Computed values

compound & symmetry & case & method & remark & result \\
\hline
I$_{6}$NbRb$_{2}$ & Fm-3m, #225 & - & DFT-r2SCAN & - & volume 42 Å³ per atom \\
Ba4Te3Se & Im-3m & - & PET-OMAD-S (machine-learned potential) & doubtful: the cell and its end members may not have kept one structure & mixing energy relative to BaTe and BaSe in the Pm-3m structure 22.45 meV per atom \\
NiAgCu2In2 & P3m1 & Cd substituting for Ag, 1 in 6 & DFT-r2SCAN & - & length of lattice vector a 4.429 Å; length of lattice vector c 5.446 Å; average distance from the impurity site to the 14 nearest atoms 2.886 Å; change in cell volume per atom 0.522 % \\
CoNi$_{2}$Pt$_{2}$Si$_{4}$ & P3m1, #156 & - & DFT-r2SCAN & - & density of states within about 0.2 eV of the Fermi energy 0.437 states/eV per atom \\